## triclinic Rb2Ni2UTe4 (P-1)
r²SCAN+rVV10 results
density of states effective mass for electrons: 4.4 m_e
electron effective density of states (Nc) at 300 K: 2.3e+20 per cm³
spacing of the two lowest conduction bands in the spin channel of the CBM: 0.04 eV
valence-band hole effective mass: 1.6 m_e
hole density-of-states effective mass: 4.6 m_e
NV (300 K): 2.4e+20 per cm³

## monoclinic Y2SnSe4 (C2/m)
r²SCAN+rVV10 results
density of states effective mass for electrons: 1.4 m_e
electron effective density of states (Nc) at 300 K: 4.1e+19 per cm³
spacing of the two lowest CBs: 0.54 eV
valence-band hole effective mass: 0.59 m_e
hole density-of-states effective mass: 0.68 m_e
NV (300 K): 1.4e+19 per cm³

## trigonal SrPtSeO6 (P312)
r²SCAN results
density of states effective mass for electrons: 3.6 m_e
electron effective density of states (Nc) at 300 K: 1.7e+20 per cm³
spacing of the two lowest CBs: 0.57 eV
valence-band hole effective mass: 7.4 m_e
hole density-of-states effective mass: 12 m_e
NV (300 K): 1e+21 per cm³

## orthorhombic SrSn2Se3 (Pmc2_1)
r²SCAN+rVV10 results
density of states effective mass for electrons: 0.22 m_e
electron effective density of states (Nc) at 300 K: 2.6e+18 per cm³
spacing of the two lowest CBs: 0.84 eV
valence-band hole effective mass: 0.37 m_e
hole density-of-states effective mass: 0.59 m_e
NV (300 K): 1.1e+19 per cm³

## SrNbO2N (P42/mcm)
r²SCAN results
density of states effective mass for electrons: 1.3 m_e
electron effective density of states (Nc) at 300 K: 3.6e+19 per cm³
spacing of the two lowest CBs: 0.00 eV
valence-band hole effective mass: 0.43 m_e
hole density-of-states effective mass: 1.3 m_e
NV (300 K): 3.7e+19 per cm³

## orthorhombic IF3 (Pnma)
r²SCAN+rVV10 results
density of states effective mass for electrons: 3.5 m_e
electron effective density of states (Nc) at 300 K: 1.7e+20 per cm³
spacing of the two lowest CBs: 0.00 eV
valence-band hole effective mass: 2.2 m_e
hole density-of-states effective mass: 4.1 m_e
NV (300 K): 2.1e+20 per cm³

## BaNb2O6 (P4/m)
r²SCAN results
density of states effective mass for electrons: 3.5 m_e
electron effective density of states (Nc) at 300 K: 1.7e+20 per cm³
spacing of the two lowest CBs: 0.00 eV
valence-band hole effective mass: 3.2 m_e
hole density-of-states effective mass: 7.1 m_e
NV (300 K): 4.8e+20 per cm³

## cubic MgSnF6 (Fm-3m)
r²SCAN results
density of states effective mass for electrons: 0.63 m_e
electron effective density of states (Nc) at 300 K: 1.3e+19 per cm³
spacing of the two lowest CBs: 4.64 eV
valence-band hole effective mass: 3.7 m_e
hole density-of-states effective mass: 16 m_e
NV (300 K): 1.7e+21 per cm³

## monoclinic HgZr(AsO4)2 (C2/m)
r²SCAN results
density of states effective mass for electrons: 0.67 m_e
electron effective density of states (Nc) at 300 K: 1.4e+19 per cm³
spacing of the two lowest CBs: 1.41 eV
valence-band hole effective mass: 2.9 m_e
hole density-of-states effective mass: 3.0 m_e
NV (300 K): 1.3e+20 per cm³

## monoclinic Li4NiMoO6 (C2)
r²SCAN+U results
density of states effective mass for electrons: 2.4 m_e
electron effective density of states (Nc) at 300 K: 9.2e+19 per cm³
spacing of the two lowest conduction bands in the spin channel of the CBM: 0.21 eV
energy separation to the opposite-spin conduction band minimum: 0.09 eV
valence-band hole effective mass: 2.7 m_e
hole density-of-states effective mass: 2.2 m_e

## eight-layer shifted hexagonal perovskite Ba8CoNb6O24
r²SCAN+U results
density of states effective mass for electrons: 1.1 m_e
electron effective density of states (Nc) at 300 K: 2.8e+19 per cm³
spacing of the two lowest conduction bands in the spin channel of the CBM: 0.27 eV
energy separation to the opposite-spin conduction band minimum: 0.24 eV
valence-band hole effective mass: 6.8 m_e
hole density-of-states effective mass: 4.3 m_e

## tetragonal ordered Rb0.25K0.75O2 (I4/mmm)
r²SCAN results
density of states effective mass for electrons: 5.6 m_e
electron effective density of states (Nc) at 300 K: 3.3e+20 per cm³
spacing of the two lowest conduction bands in the spin channel of the CBM: 0.15 eV
valence-band hole effective mass: 4.2 m_e
hole density-of-states effective mass: 4.6 m_e
NV (300 K): 2.5e+20 per cm³